DFT results

gaseous SeO2Cl, name: chlorodioxoselenium | CCSD(T)//ωB97X-D3(BJ) | adiabatic electron affinity: 4.54 eV
gaseous SiH(tBu), name: (tert-butyl)hydridosilicon | ωB97M-V//ωB97X-D3(BJ) (remark: not checked against measurements) | adiabatic electron affinity: 0.79 eV
gaseous GaMe(NSi2H6), name: (disilylamido)(methyl)gallium | ωB97M-V//ωB97X-D3(BJ) (remark: not checked against measurements) | adiabatic electron affinity: 1.86 eV
gaseous Ni(CO)4, name: tetracarbonylnickel | ωB97M-V//ωB97X-D3(BJ) (remark: not checked against measurements; the ion is at best metastable) | adiabatic electron affinity: -0.07 eV | anion vertical detachment energy: 0.74 eV
gaseous AsFBr, name: bromofluoroarsenic | PBE0-D3(BJ)//ωB97X-D3(BJ) (remark: not checked against measurements; a ground state's spin is unsure) | adiabatic electron affinity: 1.46 eV | anion vertical detachment energy: 1.62 eV
gaseous CHCl=CHCl, name: (Z)-1,2-dichloroethylene | B2GP-PLYP-D3(BJ)//ωB97X-D3(BJ) (remark: not checked against measurements) | adiabatic electron affinity (the anion is much stretched): 0.05 eV | anion vertical detachment energy (the anion is much stretched): 2.61 eV
gaseous SiI(NMe2)3, name: tris(dimethylamino)iodosilane | B2GP-PLYP-D3(BJ)//ωB97X-D3(BJ) (remark: not checked against measurements; the ion is at best metastable; a dipole-bound anion wouldn't show in this basis) | adiabatic electron affinity: -0.35 eV
gaseous Se(SiMe3)2, name: bis(trimethylsilyl)selenium | B2GP-PLYP-D3(BJ)//ωB97X-D3(BJ) (remark: not checked against measurements; the ion is at best metastable) | adiabatic electron affinity: -0.72 eV | anion vertical detachment energy: 1.50 eV